DFT results

Cs2BaCd2S4 (space group C2/m)
functional: v2-sregTM
electron effective mass m*: 0.31 m0

NiTeBr (space group C2/m)
functional: HSE06+D3(BJ)
calculated electronic band gap: 0.00 eV

Y6Au4AlGa (space group Fmmm)
functional: HISS
D(E) averaged from about 0.4 eV below to about 0.4 eV above E_F: 0.392 states/eV per atom

C4H12Br6O4Ta2 (space group P-1)
functional: DD-RSH-CAM
calculated electronic band gap: 5.07 eV

vanadium chromium silicide V2CrSi6 (space group C222), +1% isotropic strain within the (100) plane
functional: PET-OMat-S (machine-learned potential)
volume: 12.7 A^3/atom

intermetallic Ni9AuBi2 (space group P4/mmm)
functional: PBEsol
volume: 12.9 A^3/atom

lead tin sulfide Pb2SnS3 (space group Pmmn), +1% isotropic strain within the (001) plane
functional: GW (G0W0 from r²SCAN)
calculated electronic band gap: 1.24 eV

indium aluminum nitride In2Al3N5 (space group C2/m), biaxially strained by +2% in the (001) plane, cell otherwise fixed
functional: GW (G0W0 from r²SCAN)
calculated electronic band gap: 2.97 eV

lanthanum cobalt gold carbide La2CoAuC (space group P4/mmm)
functional: HSE06
heat of formation: -0.34 eV atom⁻¹

AgAlGeS4 (space group I-4), +2% uniaxial strain along [001], other dimensions held
functional: PBEsol
electron effective mass m*: 0.33 m0

zirconium palladium indium phosphide Zr2Pd2InP (space group I-42d), biaxially strained by +2.25% in the (100) plane, cell otherwise fixed
functional: r2SCAN
⟨d_NN⟩: 2.690 Å
shortest bond length from Pd to its first coordination sphere: 2.656 Å
longest Pd–X distance (X = first-shell neighbor): 2.798 Å

intermetallic IrCu7 (space group P4/mmm), shear strain of +3.6% between the [100] and [001] directions
functional: r2SCAN
D(E) averaged from about 0.2 eV below to about 0.2 eV above E_F: 0.418 states/eV per atom
energy difference ΔE with respect to the unstrained lattice: 4.791 meV atom⁻¹
shear stress component: 3.534 GPa

intermetallic Mn3Rh (space group P-4m2), shear strain of +5.4% between the [001] and [110] directions
functional: r2SCAN
D(E) averaged from about 0.4 eV below to about 0.4 eV above E_F: 0.644 states/eV per atom
maximum local spin moment: 3.324 μ_B
experiment: unstrained Mn3Rh (phase not stated): ordered moment 3.6 μB (for Mn, 77 K, neutron diffraction)

niobium molybdenum selenide NbMoSe4 (space group P-3m1), +1.5% strain along the [11-20] axis, no transverse cell relaxation
functional: TM
D(E) averaged from about 0.4 eV below to about 0.4 eV above E_F: 0.396 states/eV per atom

La2Lu2SiGeO (space group Cmcm)
functional: SevenNet-l3i5 (machine-learned potential)
speed of sound (shear waves, polycrystal): 2.105 km/s
Debye temperature (elastic): 246.7 K

intermetallic TiFeIr6 (space group P-6m2)
functional: WC
remark: not the ground state
D(E) averaged from about 0.2 eV below to about 0.2 eV above E_F: 0.809 states/eV per atom
DOS spin polarization near E_F: 32.11 %
maximum local spin moment: 2.217 μ_B

SOCl2 (space group P2_1/c), external pressure of 2 GPa
functional: HSE06+D3
length of lattice vector a: 8.491 Å
lattice constant b: 5.612 Å
c-axis length: 7.263 Å
volumetric mass density: 2.320 g cm⁻³
⟨d_NN⟩: 1.741 Å
shortest bond length from O to its first coordination sphere: 1.431 Å

LaYO2Te (space group I4mm)
functional: r²SCANh
calculated electronic band gap: 2.48 eV

silver germanide Ag4Ge (space group P4/nbm)
functional: HSEsol
volume: 17.7 A^3/atom

copper indium gallium sulfide Cu2InGaS4 (space group I-42m)
functional: r2SCAN
volume: 19.8 A^3/atom

intermetallic Au2InBi2 (space group P6_3/mmc)
functional: BLYP
D(E) averaged from about 0.2 eV below to about 0.2 eV above E_F: 0.377 states/eV per atom

lead lanthanum selenide PbLa2Se3 (space group P-3m1)
functional: SevenNet-0 (machine-learned potential)
bulk modulus: 50 GPa

barium platinum iridium germanide BaPtIrGe2 (space group I-4m2)
functional: r2SCAN
heat of formation: -0.73 eV atom⁻¹

Fe2Co2Pd4As3P (space group Fmm2)
functional: r2SCAN
longest P–X distance (X = first-shell neighbor): 2.317 Å

barium copper bismuth sulfide BaCuBiS3 (space group P2_1/m)
functional: r²SCAN0
calculated minimum direct energy gap: 2.808 eV

cubic PuAl3, +1.5% isotropic strain within the (001) plane
functional: PBEsol
magnetic moment: 0.00 μB/atom

intermetallic CaLaAg2Pb2 (space group P-3m1), constrained to the CaLaCu2Pb2 lattice
functional: PBEsol
calculated electronic band gap: 0.00 eV

strontium nickel oxide SrNi2O6 (space group P-31m)
functional: PBEsol
heat of formation: -1.10 eV atom⁻¹

LuBiC3N6 (space group R3)
functional: LAK
calculated electronic band gap: 3.34 eV

HfZr3STe7 (space group P3m1), +1.6% isotropic strain within the (0001) plane
functional: rev-vdW-DF2
D(E) averaged from about 0.4 eV below to about 0.4 eV above E_F: 0.345 states/eV per atom
energy difference ΔE with respect to the unstrained lattice: 3.401 meV atom⁻¹
average in-plane stress (tensile positive): 1.267 GPa

NiAg2Mn2O6 (space group R3), at 4 GPa
functional: PBEsol
electron effective mass m*: 1.34 m0

intermetallic Mn8Sn (space group I4/mmm), +1% uniaxial deformation along [001]
functional: OFR2
calculated electronic band gap: 0.00 eV